Relaxed structures from a DFT study of CH3CH2O adsorbed on Rh(111) precovered with 3.0 CH2CHCH2 per nm²

They can include metastable forms and reference structures, such as a clean host or a free molecule. Learned potentials proposed many of the starting structures, and made any amorphous part.

A slab (C11H20ORh64), relaxed in rev-vdW-DF2 with the first 32 atoms held:
96
Lattice="10.7803 0 0 -5.3901 9.336 0 0 0 25" pbc="T T F"
Rh 0 1.556 6
Rh 2.695 1.556 6
Rh 5.39 1.556 6
Rh 8.085 1.556 6
Rh -1.347 3.89 6
Rh 1.347 3.89 6
Rh 4.043 3.89 6
Rh 6.738 3.89 6
Rh -2.695 6.224 6
Rh 0 6.224 6
Rh 2.695 6.224 6
Rh 5.39 6.224 6
Rh -4.043 8.558 6
Rh -1.348 8.558 6
Rh 1.348 8.558 6
Rh 4.043 8.558 6
Rh 1.347 0.778 8.2
Rh 4.043 0.778 8.2
Rh 6.738 0.778 8.2
Rh 9.433 0.778 8.2
Rh 0 3.112 8.2
Rh 2.695 3.112 8.2
Rh 5.39 3.112 8.2
Rh 8.085 3.112 8.2
Rh -1.347 5.446 8.2
Rh 1.347 5.446 8.2
Rh 4.043 5.446 8.2
Rh 6.738 5.446 8.2
Rh -2.695 7.78 8.2
Rh 0 7.78 8.2
Rh 2.695 7.78 8.2
Rh 5.39 7.78 8.2
Rh 8.066 0.005 10.348
Rh 4.03 6.999 10.345
Rh 0.006 0.016 10.366
Rh 5.379 0 10.391
Rh -1.34 2.344 10.36
Rh 1.345 2.336 10.381
Rh 4.044 2.336 10.351
Rh 6.728 2.343 10.382
Rh 0.002 4.673 10.398
Rh 2.678 4.655 10.391
Rh 5.387 4.665 10.374
Rh 8.081 4.655 10.381
Rh -1.343 6.999 10.39
Rh 1.352 6.985 10.402
Rh 6.713 6.989 10.383
Rh -2.679 9.326 10.371
Rh 2.709 1.537 12.497
Rh 8.097 1.551 12.503
Rh -1.363 3.907 12.505
Rh 4.029 3.868 12.48
Rh -2.738 6.227 12.5
Rh -4.055 8.562 12.502
Rh 1.361 8.585 12.505
Rh 4.029 8.618 12.486
Rh 0.006 1.548 12.627
Rh 5.403 1.574 12.621
Rh -0.014 6.235 12.625
Rh 2.708 6.253 12.582
Rh 5.355 6.276 12.591
Rh 1.355 3.865 12.72
Rh 6.749 3.903 12.715
Rh -1.367 8.559 12.729
O 4.011 6.145 14.257
C 0.159 1.815 14.708
C 5.648 1.995 14.685
C 0.514 3.228 14.743
C 5.898 3.434 14.705
C -0.24 6.588 14.693
C -0.549 8.014 14.73
H 3.895 8.183 14.746
C 1.851 3.709 14.795
C 7.194 4.011 14.809
C -1.872 8.53 14.808
H 5.038 4.096 14.879
H 6.499 1.393 15.039
H 2.649 2.978 14.98
H -0.291 3.935 14.968
H -1.06 5.946 15.049
H -2.686 7.83 15.02
H 0.285 8.689 14.952
H 0.941 1.129 15.064
H -0.827 1.578 15.131
H 8.038 3.363 15.073
H 0.724 6.327 15.149
H 3.352 0.202 15.197
H 4.705 1.701 15.163
H 2.062 4.706 15.186
H 7.284 5.046 15.15
C 3.965 7.179 15.239
H 6.091 7.277 15.519
H 3.033 7.047 15.825
C 5.189 7.127 16.132
H 5.265 6.155 16.643
H 5.144 7.923 16.891

A slab (C11H20ORh64), relaxed in rev-vdW-DF2 with the first 32 atoms held:
96
Lattice="10.7803 0 0 -5.3901 9.336 0 0 0 25" pbc="T T F"
Rh 0 1.556 6
Rh 2.695 1.556 6
Rh 5.39 1.556 6
Rh 8.085 1.556 6
Rh -1.347 3.89 6
Rh 1.347 3.89 6
Rh 4.043 3.89 6
Rh 6.738 3.89 6
Rh -2.695 6.224 6
Rh 0 6.224 6
Rh 2.695 6.224 6
Rh 5.39 6.224 6
Rh -4.043 8.558 6
Rh -1.348 8.558 6
Rh 1.348 8.558 6
Rh 4.043 8.558 6
Rh 1.347 0.778 8.2
Rh 4.043 0.778 8.2
Rh 6.738 0.778 8.2
Rh 9.433 0.778 8.2
Rh 0 3.112 8.2
Rh 2.695 3.112 8.2
Rh 5.39 3.112 8.2
Rh 8.085 3.112 8.2
Rh -1.347 5.446 8.2
Rh 1.347 5.446 8.2
Rh 4.043 5.446 8.2
Rh 6.738 5.446 8.2
Rh -2.695 7.78 8.2
Rh 0 7.78 8.2
Rh 2.695 7.78 8.2
Rh 5.39 7.78 8.2
Rh 8.066 0.005 10.348
Rh 4.03 6.999 10.345
Rh 0.007 0.016 10.366
Rh 5.379 0 10.391
Rh -1.34 2.344 10.36
Rh 1.346 2.336 10.381
Rh 4.044 2.336 10.351
Rh 6.728 2.343 10.382
Rh 0.003 4.673 10.398
Rh 2.678 4.655 10.391
Rh 5.387 4.665 10.373
Rh 8.082 4.655 10.381
Rh -1.342 6.999 10.39
Rh 1.352 6.985 10.402
Rh 6.713 6.989 10.383
Rh -2.678 9.326 10.371
Rh 2.71 1.537 12.497
Rh 8.097 1.552 12.503
Rh -1.363 3.908 12.505
Rh 4.03 3.868 12.48
Rh -2.737 6.228 12.501
Rh -4.054 8.562 12.502
Rh 1.362 8.585 12.505
Rh 4.029 8.618 12.486
Rh 0.007 1.548 12.627
Rh 5.403 1.575 12.621
Rh -0.013 6.234 12.624
Rh 2.708 6.254 12.583
Rh 5.356 6.277 12.591
Rh 1.356 3.865 12.72
Rh 6.749 3.903 12.716
Rh -1.366 8.559 12.73
O 4.012 6.147 14.258
C 0.157 1.815 14.708
C 5.646 2 14.685
C 0.518 3.228 14.743
C 5.9 3.439 14.705
C -0.231 6.586 14.694
C -0.539 8.012 14.729
H 3.874 8.184 14.746
C 1.857 3.703 14.794
C 7.198 4.011 14.809
C -1.862 8.529 14.81
H 5.042 4.103 14.88
H 0.296 8.688 14.948
H 6.495 1.395 15.041
H 2.651 2.969 14.977
H -0.285 3.937 14.97
H -2.674 7.827 15.025
H 0.937 1.127 15.065
H -0.83 1.582 15.13
H 8.039 3.359 15.072
H -1.052 5.946 15.051
H 0.733 6.325 15.147
H 3.363 0.2 15.2
H 4.701 1.709 15.162
H 2.072 4.699 15.185
H 7.293 5.045 15.15
C 3.964 7.182 15.239
H 6.092 7.315 15.492
H 3.042 7.038 15.837
C 5.2 7.149 16.116
H 5.299 6.177 16.623
H 5.153 7.941 16.878

A slab (C11H20ORh64), relaxed in rev-vdW-DF2 with the first 32 atoms held:
96
Lattice="10.7803 0 0 -5.3901 9.336 0 0 0 25" pbc="T T F"
Rh 0 1.556 6
Rh 2.695 1.556 6
Rh 5.39 1.556 6
Rh 8.085 1.556 6
Rh -1.347 3.89 6
Rh 1.347 3.89 6
Rh 4.043 3.89 6
Rh 6.738 3.89 6
Rh -2.695 6.224 6
Rh 0 6.224 6
Rh 2.695 6.224 6
Rh 5.39 6.224 6
Rh -4.043 8.558 6
Rh -1.348 8.558 6
Rh 1.348 8.558 6
Rh 4.043 8.558 6
Rh 1.347 0.778 8.2
Rh 4.043 0.778 8.2
Rh 6.738 0.778 8.2
Rh 9.433 0.778 8.2
Rh 0 3.112 8.2
Rh 2.695 3.112 8.2
Rh 5.39 3.112 8.2
Rh 8.085 3.112 8.2
Rh -1.347 5.446 8.2
Rh 1.347 5.446 8.2
Rh 4.043 5.446 8.2
Rh 6.738 5.446 8.2
Rh -2.695 7.78 8.2
Rh 0 7.78 8.2
Rh 2.695 7.78 8.2
Rh 5.39 7.78 8.2
Rh 1.351 2.335 10.331
Rh 5.383 4.675 10.35
Rh 0 0.004 10.37
Rh 2.705 0.002 10.381
Rh 5.381 0.004 10.396
Rh 8.073 0.009 10.358
Rh 4.053 2.323 10.408
Rh 6.729 2.336 10.386
Rh 9.42 2.328 10.393
Rh -2.699 4.686 10.366
Rh 0.005 4.668 10.361
Rh 2.688 4.676 10.389
Rh -1.358 7.013 10.386
Rh 1.353 7.014 10.381
Rh 4.033 7.002 10.384
Rh 6.731 6.998 10.387
Rh -1.371 3.905 12.497
Rh 1.319 3.889 12.542
Rh 4.049 3.896 12.492
Rh 6.729 3.928 12.493
Rh 0.005 6.216 12.5
Rh -4.081 8.553 12.496
Rh 1.339 8.557 12.504
Rh 4.03 8.592 12.504
Rh -0.013 1.561 12.563
Rh 2.675 1.557 12.555
Rh 8.08 1.575 12.623
Rh 5.351 6.236 12.633
Rh -1.358 8.545 12.617
Rh 5.387 1.584 12.738
Rh -2.694 6.218 12.726
Rh 2.663 6.239 12.729
O 1.371 2.306 14.075
C 6.378 1.158 14.738
C 7.767 1.595 14.704
C 3.488 5.748 14.716
C 4.868 6.229 14.693
C -2.633 7.169 14.728
C -1.568 8.169 14.686
C 5.267 2.046 14.814
C -2.4 5.768 14.802
C 2.352 6.601 14.813
H 3.338 4.675 14.908
H 6.198 0.099 14.956
H 5.471 3.103 15.024
H -1.382 5.419 15.006
H 4.975 7.266 15.05
H -3.639 7.537 14.957
H -0.597 7.799 15.047
H 8.488 0.885 15.132
H 7.931 2.625 15.051
H 2.514 7.653 15.075
H -1.846 9.127 15.142
H 4.324 1.68 15.224
H 7.597 5.11 15.186
H 5.586 5.55 15.171
H 1.403 6.184 15.162
C 1.405 2.24 15.502
H 1.291 1.179 15.795
H 2.401 2.585 15.838
H -0.675 2.767 15.754
H 0.452 4.15 15.815
C 0.312 3.098 16.106
H 0.337 3.033 17.205

A slab (C11H20ORh64), relaxed in rev-vdW-DF2 with the first 32 atoms held:
96
Lattice="10.7803 0 0 -5.3901 9.336 0 0 0 25" pbc="T T F"
Rh 0 1.556 6
Rh 2.695 1.556 6
Rh 5.39 1.556 6
Rh 8.085 1.556 6
Rh -1.347 3.89 6
Rh 1.347 3.89 6
Rh 4.043 3.89 6
Rh 6.738 3.89 6
Rh -2.695 6.224 6
Rh 0 6.224 6
Rh 2.695 6.224 6
Rh 5.39 6.224 6
Rh -4.043 8.558 6
Rh -1.348 8.558 6
Rh 1.348 8.558 6
Rh 4.043 8.558 6
Rh 1.347 0.778 8.2
Rh 4.043 0.778 8.2
Rh 6.738 0.778 8.2
Rh 9.433 0.778 8.2
Rh 0 3.112 8.2
Rh 2.695 3.112 8.2
Rh 5.39 3.112 8.2
Rh 8.085 3.112 8.2
Rh -1.347 5.446 8.2
Rh 1.347 5.446 8.2
Rh 4.043 5.446 8.2
Rh 6.738 5.446 8.2
Rh -2.695 7.78 8.2
Rh 0 7.78 8.2
Rh 2.695 7.78 8.2
Rh 5.39 7.78 8.2
Rh 8.074 0.006 10.34
Rh 4.042 7.001 10.349
Rh 0.003 0.011 10.362
Rh 5.382 0.014 10.375
Rh -1.337 2.346 10.387
Rh 1.342 2.327 10.382
Rh 4.037 2.329 10.389
Rh 6.727 2.346 10.383
Rh -0.006 4.676 10.363
Rh 2.698 4.66 10.352
Rh 5.395 4.663 10.367
Rh 8.075 4.67 10.39
Rh -1.352 6.999 10.392
Rh 1.343 6.986 10.426
Rh 6.729 6.989 10.425
Rh -2.696 9.335 10.353
Rh 8.096 1.554 12.497
Rh -1.346 3.889 12.507
Rh 1.344 3.905 12.496
Rh 4.01 3.868 12.484
Rh -4.055 8.559 12.503
Rh -1.353 8.591 12.503
Rh 1.346 8.571 12.507
Rh 4.014 8.603 12.484
Rh 2.671 1.56 12.63
Rh 6.737 3.888 12.61
Rh 2.716 6.238 12.575
Rh -2.708 6.264 12.632
Rh 5.355 6.261 12.605
Rh 5.409 1.549 12.73
Rh -0.023 1.564 12.734
Rh 0.022 6.228 12.697
O 4 6.065 14.261
C 0.883 0.993 14.7
C 2.233 1.545 14.695
C 5.489 2.537 14.733
C 6.51 3.578 14.685
C -1.044 5.756 14.696
C -2.314 6.457 14.699
C 5.768 1.143 14.805
C -0.299 1.776 14.837
H -1.098 4.668 14.843
C 0.236 6.368 14.807
H 3.879 8.092 14.771
H -4.594 9.243 14.849
H 6.801 0.828 14.998
H 4.472 2.87 14.964
H -2.255 7.515 14.995
H 2.291 2.583 15.058
H 7.499 3.276 15.062
H 6.168 4.536 15.091
H 1.076 5.749 15.137
H 0.287 7.417 15.119
H 5.011 0.465 15.208
H 2.984 0.893 15.16
H 9.56 1.293 15.176
H -0.184 2.817 15.157
H -3.131 5.926 15.195
C 3.892 7.081 15.257
H 2.914 6.961 15.761
H 5.992 7.153 15.754
C 5.027 6.995 16.257
H 5.044 6.01 16.748
H 4.909 7.768 17.033

A slab (C9H15Rh64), relaxed in rev-vdW-DF2 with the first 32 atoms held:
88
Lattice="10.7803 0 0 -5.3901 9.336 0 0 0 25" pbc="T T F"
Rh 0 1.556 6
Rh 2.695 1.556 6
Rh 5.39 1.556 6
Rh 8.085 1.556 6
Rh -1.347 3.89 6
Rh 1.347 3.89 6
Rh 4.043 3.89 6
Rh 6.738 3.89 6
Rh -2.695 6.224 6
Rh 0 6.224 6
Rh 2.695 6.224 6
Rh 5.39 6.224 6
Rh -4.043 8.558 6
Rh -1.348 8.558 6
Rh 1.348 8.558 6
Rh 4.043 8.558 6
Rh 1.347 0.778 8.2
Rh 4.043 0.778 8.2
Rh 6.738 0.778 8.2
Rh 9.433 0.778 8.2
Rh 0 3.112 8.2
Rh 2.695 3.112 8.2
Rh 5.39 3.112 8.2
Rh 8.085 3.112 8.2
Rh -1.347 5.446 8.2
Rh 1.347 5.446 8.2
Rh 4.043 5.446 8.2
Rh 6.738 5.446 8.2
Rh -2.695 7.78 8.2
Rh 0 7.78 8.2
Rh 2.695 7.78 8.2
Rh 5.39 7.78 8.2
Rh -4.042 7.006 10.346
Rh 0.004 0.017 10.373
Rh 2.707 0.001 10.376
Rh 5.377 0.009 10.4
Rh 8.067 0.005 10.357
Rh -1.341 2.342 10.361
Rh 1.345 2.339 10.385
Rh 4.045 2.334 10.361
Rh 6.729 2.343 10.386
Rh 0.001 4.677 10.398
Rh 2.677 4.653 10.392
Rh 5.389 4.662 10.373
Rh 8.084 4.656 10.38
Rh -1.342 7.007 10.385
Rh 1.326 7.001 10.365
Rh 4.029 6.998 10.356
Rh 2.707 1.548 12.5
Rh 8.102 1.538 12.509
Rh -1.366 3.905 12.503
Rh 4.029 3.922 12.507
Rh -2.737 6.229 12.494
Rh 2.691 6.243 12.52
Rh 5.371 6.257 12.511
Rh -4.068 8.555 12.508
Rh 1.371 8.572 12.509
Rh 4.033 8.559 12.517
Rh -0.001 1.546 12.622
Rh 5.402 1.582 12.623
Rh -0.017 6.244 12.63
Rh 1.357 3.876 12.727
Rh 6.741 3.913 12.72
Rh -1.375 8.565 12.726
C 0.184 1.835 14.7
C 5.626 2.005 14.687
C 0.519 3.253 14.738
C 5.88 3.443 14.71
C -0.288 6.595 14.695
C -0.606 8.018 14.738
C 1.848 3.756 14.808
C 7.177 4.02 14.813
C -1.93 8.534 14.799
H 5.019 4.101 14.896
H 0.98 1.16 15.048
H 6.474 1.401 15.044
H 2.653 3.04 15.008
H -0.3 3.946 14.96
H -1.11 5.946 15.034
H -2.755 7.839 14.996
H 0.223 8.695 14.973
H -0.793 1.577 15.129
H 8.017 3.368 15.082
H 3.294 0.206 15.185
H 4.679 1.713 15.16
H 2.029 4.756 15.211
H 7.267 5.054 15.158
H 0.67 6.341 15.165
